{"formula": "ordered Hf0.5Zr0.5O2", "sg": "Pc, no. 7", "case": "F_O-H_i complex, polar orthorhombic phase, Hf and Zr in alternate (001) planes, charge -2, on the O site with 2 Zr at 2.04 to 2.16 Å and 1 Hf at 2.13 Å", "xc": "DFT-r2SCAN", "net atomic charge from Bader analysis for one O atom 2.8 Å from the center of the defect [e]": -1.34, "net atomic charge from Bader analysis for one Hf atom 2.8 Å from the center of the defect [e]": 2.60, "net atomic charge from Bader analysis for one Zr atom 2.9 Å from the center of the defect [e]": 2.38, "net atomic charge from Bader analysis for one O atom 2.9 Å from the center of the defect [e]": -1.31, "net atomic charge from Bader analysis for one O atom 3.0 Å from the center of the defect [e]": -1.33, "net atomic charge from Bader analysis for one O atom 3.2 Å from the center of the defect [e]": -1.34}
{"formula": "gaseous TaMeCl4", "case": "name: tetrachloro(methyl)tantalum", "xc": "ωB97M-V//ωB97X-D3(BJ)", "Ta(5d) character of the attached electron's orbital at the anion's equilibrium geometry [%]": 72, "Cl(3p) character of the attached electron's orbital at the anion's equilibrium geometry [%]": 19, "added-electron orbital character not attributable to occupied free-atom shells (geometry-optimized anion) [%]": 7, "RMS radius of the excess-electron orbital in the relaxed anion [Å]": 1.7}